gaseous GeH2(AsH3), name: (arsine)dihydridogermanium; r2SCAN-D4//ωB97X-D3(BJ) (remark: not checked against measurements); vertical ionisation energy (VIE): 8.24 eV; AIE: 7.58 eV; adiabatic EA with rearrangement of the anion: 0.93 eV; vertical detachment energy of the rearranged anion: 1.96 eV
gaseous WBr5, name: tungsten pentabromide; CCSD(T)//ωB97X-D3(BJ) (remark: not checked against measurements); vertical ionisation energy (VIE): 8.27 eV; AIE: 8.28 eV; vertical EA: 3.26 eV; AEA: 3.56 eV; anion vertical electron detachment energy (VEDE): 3.59 eV
gaseous PCl2(NCO), name: dichloro(isocyanato)phosphine; PBE0-D3(BJ)//ωB97X-D3(BJ) (remark: not checked against measurements); vertical ionisation energy (VIE): 10.02 eV; AIE: 9.35 eV; AEA: 1.50 eV; anion vertical electron detachment energy (VEDE): 3.68 eV
gaseous NiPr, name: isopropylnitrene; ωB97M-V//ωB97X-D3(BJ) (remark: not checked against measurements); vertical ionisation energy (VIE): 10.21 eV; IE_ad (rearranged cation structure): 6.38 eV; vertical EA: 0.07 eV; anion vertical electron detachment energy (VEDE): 0.29 eV
gaseous SrBr, name: strontium monobromide; CCSD(T)//ωB97X-D3(BJ) (remark: not checked against measurements); vertical ionisation energy (VIE): 5.64 eV; AIE: 5.63 eV; vertical EA: 1.22 eV; AEA: 1.30 eV; anion vertical electron detachment energy (VEDE): 1.29 eV
gaseous ZnMe2(NH3), name: amminedimethylzinc; ωB97M-V//ωB97X-D3(BJ) (remark: not checked against measurements); vertical ionisation energy (VIE): 8.67 eV; AIE: 7.75 eV
gaseous GeF(OH)3, name: fluorotrihydroxygermane; B2GP-PLYP-D3(BJ)//ωB97X-D3(BJ) (remark: not checked against measurements); vertical ionisation energy (VIE): 12.44 eV; AIE: 11.45 eV; AEA: 0.28 eV; anion vertical electron detachment energy (VEDE): 2.59 eV
gaseous AlMeI2, name: diiodo(methyl)aluminium; CCSD(T)//ωB97X-D3(BJ); vertical ionisation energy (VIE): 9.52 eV; AIE: 9.20 eV
gaseous Ir(O)H, name: hydridooxoiridium; r2SCAN-D4//ωB97X-D3(BJ) (remark: not checked against measurements); vertical ionisation energy (VIE): 9.36 eV; AIE: 9.34 eV; vertical EA: 1.75 eV; AEA: 1.98 eV; anion vertical electron detachment energy (VEDE): 2.18 eV
gaseous RuI(CO)2, name: dicarbonyliodoruthenium; r2SCAN-D4//ωB97X-D3(BJ) (remark: not checked against measurements); vertical ionisation energy (VIE): 8.74 eV; AIE: 8.41 eV; AEA: 2.76 eV
gaseous Zr(NH2)4, name: tetraamidozirconium; PBE0-D3(BJ)//ωB97X-D3(BJ) (remark: not checked against measurements); vertical ionisation energy (VIE): 8.48 eV; AIE: 7.91 eV
gaseous AlMe3(NCMe), name: (acetonitrile)trimethylaluminium; PBE0-D3(BJ)//ωB97X-D3(BJ) (remark: not checked against measurements); vertical ionisation energy (VIE): 8.36 eV; AIE: 7.50 eV; AEA: 0.54 eV; anion vertical electron detachment energy (VEDE): 1.98 eV
gaseous MoS, name: molybdenum monosulfide; CCSD(T)//ωB97X-D3(BJ) (remark: not checked against measurements); vertical ionisation energy (VIE): 7.31 eV; vertical EA: 1.41 eV; AEA: 1.52 eV; anion vertical electron detachment energy (VEDE): 1.59 eV
gaseous GeH(NMe2)2, name: bis(dimethylamido)hydridogermanium; ωB97M-V//ωB97X-D3(BJ) (remark: not checked against measurements); vertical ionisation energy (VIE): 6.77 eV; AIE: 5.85 eV; vertical EA: 0.77 eV; AEA: 1.69 eV; anion vertical electron detachment energy (VEDE): 2.62 eV
gaseous WF4(OH), name: tetrafluoro(hydroxo)tungsten; r2SCAN-D4//ωB97X-D3(BJ) (remark: not checked against measurements); vertical ionisation energy (VIE): 8.85 eV; AIE: 8.21 eV; vertical EA: 1.02 eV
gaseous LuMe3, name: trimethyllutetium; CCSD(T)//ωB97X-D3(BJ) (remark: not checked against measurements); vertical ionisation energy (VIE): 8.61 eV; AIE: 7.99 eV; vertical EA: 0.64 eV; AEA: 0.87 eV; anion vertical electron detachment energy (VEDE): 0.91 eV
gaseous As(SiH3)3, name: tris(silyl)arsine; ωB97M-V//ωB97X-D3(BJ) (remark: not checked against measurements); vertical ionisation energy (VIE): 9.27 eV; AIE: 8.10 eV; AEA: 0.00 eV; anion vertical electron detachment energy (VEDE): 1.53 eV
gaseous Si(iBu)Cl3, name: trichloro(isobutyl)silane; B2GP-PLYP-D3(BJ)//ωB97X-D3(BJ) (remark: not checked against measurements); vertical ionisation energy (VIE): 10.76 eV; AIE: 9.90 eV; anion vertical electron detachment energy (VEDE): 2.47 eV
gaseous Hf(NH2), name: amidohafnium; r2SCAN-D4//ωB97X-D3(BJ) (remark: not checked against measurements); vertical ionisation energy (VIE): 6.30 eV; AIE: 6.21 eV
gaseous CFI2, name: fluorodiiodomethyl radical; PBE0-D3(BJ)//ωB97X-D3(BJ) (remark: not checked against measurements); vertical ionisation energy (VIE): 8.24 eV; vertical EA: 1.06 eV; AEA: 2.36 eV; anion vertical electron detachment energy (VEDE): 3.22 eV
gaseous GaMeBr2, name: dibromo(methyl)gallium; CCSD(T)//ωB97X-D3(BJ); vertical ionisation energy (VIE): 10.47 eV
gaseous SbOCl3, name: trichlorooxoantimony; PBE0-D3(BJ)//ωB97X-D3(BJ) (remark: not checked against measurements); vertical ionisation energy (VIE): 10.73 eV; AIE: 10.10 eV; vertical EA: 1.95 eV; AEA: 3.12 eV; anion vertical electron detachment energy (VEDE): 4.24 eV
gaseous TeOBr, name: bromooxotellurium; ωB97M-V//ωB97X-D3(BJ) (remark: not checked against measurements); vertical ionisation energy (VIE): 9.16 eV; AIE: 9.07 eV; vertical EA: 2.07 eV
gaseous GaCl3(SMe2), name: trichloro(dimethyl sulfide)gallium; B2GP-PLYP-D3(BJ)//ωB97X-D3(BJ) (remark: not checked against measurements); vertical ionisation energy (VIE): 10.49 eV; ionization energy (adiabatic, cation in loosely held pieces): 9.35 eV; adiabatic electron affinity (anion is a weakly bound complex of fragments): 0.97 eV; vertical detachment energy (VDE) of the anion as a loosely bound fragment complex: 3.44 eV